Computed values

Q: What does HSE06 give for B₅InN₃P₃ (Cm)?
A: The density of states within about 0.4 eV of the Fermi energy is 0.052 states/eV per atom.

Q: What does r2SCAN+rVV10 give for Zr2TiCo3Cu6 (Cmcm)?
A: The density of states within about 0.4 eV of the Fermi energy is 0.362 states/eV per atom.

Task: estimate the GFN1-xTB (tight binding) result for C₈Si₇W (P3m1).
Answer: density of states within about 0.4 eV of the Fermi energy 0.149 states/eV per atom

Q: What does OFR2 give for Cu₇Ni₂Sn₃ (P3m1) (external pressure of 10 GPa)?
A: The density of states within about 0.4 eV of the Fermi energy is 0.304 states/eV per atom.

Task: estimate the HSE12s result for CrPt₆W (Pmm2).
Answer: density of states within about 0.4 eV of the Fermi energy 0.526 states/eV per atom and largest local spin magnetic moment μ_spin 3.549 Bohr magnetons

Task: estimate the rev-vdW-DF2 result for TaSeS (P-3m1) (on the lattice of ZrSeS).
Answer: density of states within about 0.4 eV of the Fermi energy 0.698 states/eV per atom

Q: What does LDA give for Cr2TaNbC4 (Imma) (Imma order with 62% unlike pairs) (remark: not the ground state)?
A: The density of states within about 0.4 eV of the Fermi energy is 0.701 states/eV per atom, the spin polarization near EF is 34.06 % and the largest local spin magnetic moment μ_spin is 1.696 Bohr magnetons.

Q: What does PBEsol give for LiMnIrO6 (P-31c) (remark: doubtful: the average over energy may be far from the value at the Fermi level itself, and can even change the other way)?
A: The density of states within about 0.4 eV of the Fermi energy is 0.522 states/eV per atom.

Task: estimate the PBEsol result for Ge₅Se₄SnTe₂ (Pmm2).
Answer: density of states within about 0.4 eV of the Fermi energy 0.336 states/eV per atom

Task: estimate the r2SCAN result for Sc3CoAg2 (Cmmm).
Answer: density of states within about 0.4 eV of the Fermi energy 0.719 states/eV per atom

Task: estimate the PBEsol result for Pt6Cu3AlIn2 (C2/m).
Answer: density of states within about 0.4 eV of the Fermi energy 0.254 states/eV per atom, shear modulus (VRH average) 70.64 GPa, E_Hill 190.0 GPa, Poisson's ratio (Voigt–Reuss–Hill average) 0.345, vL (polycrystal) 4.421 km s⁻¹ and speed of sound (shear waves, polycrystal) 2.151 km s⁻¹

Task: estimate the PBEsol result for La₂NiPdPt₈ (P6₃/mmc).
Answer: density of states within about 0.4 eV of the Fermi energy 0.733 states/eV per atom, shear modulus (VRH average) 79.20 GPa, E_Hill 209.3 GPa, frequency of the highest optical mode at Γ in the computed cell 273.2 cm-1, ΔE relative to the P6̄m2 configuration -0.176 meV atom⁻¹ and Poisson's ratio (Voigt–Reuss–Hill average) 0.322

Task: estimate the PBEsol result for AsCuTe (Pbcn) (at the lattice parameters of CuAsSe).
Answer: density of states within about 0.4 eV of the Fermi energy 0.265 states/eV per atom

Q: What does PBEsol give for Ag₂AlTe₄Zn (Aem2)?
A: The density of states within about 0.4 eV of the Fermi energy is 0.404 states/eV per atom and the ΔE relative to the I4̄ configuration is 9.353 meV atom⁻¹.

Task: estimate the r2SCAN result for O₈Ta₂W (Cm).
Answer: density of states within about 0.4 eV of the Fermi energy 0.066 states/eV per atom

Task: estimate the LDA result for Ir3RuO8 (R-3).
Answer: density of states within about 0.4 eV of the Fermi energy 0.614 states/eV per atom

Task: estimate the r2SCAN+rVV10 result for GeMnSe₄ (C2/m) (AFM, alternating (110) planes).
Answer: density of states within about 0.4 eV of the Fermi energy 0.257 states/eV per atom, largest local spin magnetic moment μ_spin 3.228 Bohr magnetons and energy relative to the FM-initialized state 63.99 meV per Mn atom

Q: What does r2SCAN+rVV10 give for CuNi₂Sc₃ (P3̄m1)?
A: The density of states within about 0.4 eV of the Fermi energy is 0.657 states/eV per atom.

Task: estimate the optB86b-vdW result for NiPdPt₁₀ (P2/m).
Answer: density of states within about 0.4 eV of the Fermi energy 1.205 states/eV per atom, spin polarization near EF -5.12 % and largest local spin magnetic moment μ_spin 0.463 Bohr magnetons

Q: What does mBEEF give for Hf₂N₄NbV (P1̄) (P1̄-type order, 80% pairs of dissimilar atoms)?
A: The density of states within about 0.4 eV of the Fermi energy is 0.212 states/eV per atom.

Q: What does PBEsol give for Ag12CuAu (Cmmm) (-0.5% uniaxial strain along [100])?
A: The density of states within about 0.4 eV of the Fermi energy is 0.265 states/eV per atom.

Q: What does LDA give for C₄MoSiTi₂ (P3m1) ((0001) biaxial strain, ε = -3%)?
A: The density of states within about 0.4 eV of the Fermi energy is 0.370 states/eV per atom.

Q: What does vdW-DF3-opt1 give for Bi₂Sb₆Sn₃ (R3m) (external pressure of 0.5 GPa)?
A: The density of states within about 0.4 eV of the Fermi energy is 0.397 states/eV per atom.

Task: estimate the rMS-RPBEl result for Hg₃PbTe₄ (Amm2) (ordered Amm2 structure).
Answer: density of states within about 0.4 eV of the Fermi energy 0.228 states/eV per atom